Q: What does PBEsol give for In4P2AsSb (space group Cm)?
A: The compression modulus is 56 GPa.